Computed values

α-cristobalite SiO2(101) with 4.9 single silanols per nm², surface O atom (bonded to H and Si, and to Ta of the adsorbate; level with the adsorbate-free surface's top heavy atom) beside the adsorbed product of the step O-TaCl4* + SiH4 → O-TaHCl3* + SiH3Cl (earlier: TaCl5 binds at O-H and loses Cl as HCl), coverage 0.61 per nm²
functional: HSE06 ΔSCF on r2SCAN+rVV10 geometries
remark: its lab check passed, but had no case like this; the product may have lower forms
O 1s XPS binding energy referred to the vacuum level of the surface before adsorption and calibrated to a single measured peak: 539.43 eV
E_B(O 1s) − E_B(substrate O 1s): 1.48 eV

Hf0.5Zr0.5O2:In,Ta (3.12 and 3.12 cat%, respectively) in the monoclinic P21/c phase, zero external stress, random alloy modelled by one Hf15Zr15InTaO64 SQS
functional: r2SCAN+rVV10
average Bader charge per In atom: 2.04 e
average Bader charge per Hf atom: 2.72 e
average Bader charge per Zr atom: 2.68 e
average Bader charge per Ta atom: 3.04 e
average Bader charge per O atom: -1.35 e